Calculated properties

| Compound | System | Functional | Remark | Result |
|---|---|---|---|---|
| Hf0.5Zr0.5O2 in the tetragonal P42/nmc structure with Mg replacing 6.25% of the cations, charge-balanced by vacancies on 3.12% of the O sites | clamped to the polar phase's (001) plane at -2% biaxial strain, in its own lowest orientation, one quasi-random Hf15Zr15Mg2O62 cell | r2SCAN+rVV10 | this method missed its lab check; the tetragonal cell is distorted, and is tetragonal only on average | direction-averaged clamped-strain static permittivity 35.0; out-of-plane static permittivity at constant strain, with the four-fold axis perpendicular to the film 20.0; smallest principal static relative permittivity, strain-clamped 19.9; middle principal static relative permittivity at fixed strain 35.0; maximum principal static dielectric constant, strain-clamped 50.0 |
| ZrO2 in the tetragonal P42/nmc structure with Sm replacing 18.8% of the cations, charge-balanced by vacancies on 4.69% of the O sites | stress-free, one quasi-random Zr26Sm6O61 cell | DFT-HSE06 | the same calculation in r2SCAN+rVV10 missed its lab check; the tetragonal cell is distorted, and is tetragonal only on average; the cell is held, and may deform if free; nearer to cubic than to tetragonal | direction-averaged clamped-strain static permittivity 33.0; smallest principal static relative permittivity, strain-clamped 29.3; middle principal static relative permittivity at fixed strain 33.1; maximum principal static dielectric constant, strain-clamped 36.5 |